Simulation summary

Calculations on zirconium monoarsenide (space group P63/mmc, hexagonal) (initially NiAs-type) with r2SCAN yield a volume per atom of 21.0 Å³/atom.
With r2SCAN, we obtain for AlGa5InP7 (space group R3m, rhombohedral) (lattice parameters set to InGa5AlAs7 values) a calculated minimum direct band gap of 1.082 eV.
Calculations on GaIn3Ca2Te8 (space group Pm, monoclinic) (ε_biax = +3.6% in the (010) plane) with HSE06 yield a calculated band-gap energy of 1.53 eV.
With LDA, we obtain for Sn4Au2Pd (space group R-3m, rhombohedral) (uniaxially strained by +2% along [0001]) a density of electronic states g(E) within roughly 0.2 eV on either side of the Fermi level of 0.421 states/eV per atom.
With r2SCAN, we obtain for Mo5V2Ta (space group I4/mmm, tetragonal) a ρ(300 K) of 5.2 μΩ-cm.
With PET-MAD-S 1.6 (machine-learned potential), we obtain for SrCaMg4P2As2 (space group Cm) a polycrystalline transverse sound velocity of 3.638 km s⁻¹ and a Debye characteristic temperature from elastic data of 417.9 K.
With r2SCAN, we obtain for Si4GeSn3 (space group Cmm2) (remark: without LO-TO splitting) a top zone-centre optical mode of 426 cm⁻¹.
Calculations on Sc2Te2Se (space group Cc) with HSE06 yield an enthalpy of formation of -1.57 eV atom⁻¹.